{"compound": "(101) surface of α-cristobalite SiO₂ with 4.9 Q³ silanols/nm²", "system": "band of the O-H stretch of weakly hydrogen-bonded OH bonded to Si (2 modes per cell) at the reacting site after the step O-H* + Si(nPr)Cl3 → O-SiCl3* + C3H8, supercell cross-section 1.6 nm²", "method": "GGA-PBEsol", "remark": "the product may have lower forms", "mean length of the stretching bonds [Å]": 0.979}